Simulation summary

Task: estimate the transition-state theory on HSE06-D3(BJ)//r2SCAN+rVV10 result for the etch step (*NH)(*O)2SiF + HF(g) + NH3(g) → (*NH)(*O)SiF2 + *OH + NH3(g) (HF breaking the Si-O back bond, with NH3 as the proton's relay; NH in place of one of the site's O neighbours) on hydroxylated α-cristobalite SiO2(101) (4.9 OH/nm², single silanols) (1.63 nm² supercell) (remark: r2SCAN+rVV10 missed its lab check on barriers; a barrierless path may exist; a proton is already shared or passed in the adsorbed state; the products lie above the transition state; the saddle may be that of another motion).
Answer: log10 of the elementary-step rate constant in s⁻¹ from the adsorbed state at T = 25 °C -7.4, log10 of the elementary-step rate constant in s⁻¹ from the adsorbed state at T = 250 °C 1.6 and log10 of the elementary-step rate constant in s⁻¹ from the adsorbed state at T = 600 °C 6.5

Task: estimate the transition-state theory on HSE06-D3(BJ)//r2SCAN+rVV10 result for the reaction O-H* + SiCl4 → O-SiCl3* + HCl (first ligand exchange) on Ge(100)-(2×1) with each dimer carrying OH on one atom and H on the other, OH always on the same side of the row (surface cell area 1.28 nm²) (remark: r2SCAN+rVV10 missed its lab check on barriers).
Answer: log10 k_ads→TS (k in s⁻¹) at 300 °C 10.2 and log10 k_ads→TS (k in s⁻¹) at 400 °C 10.7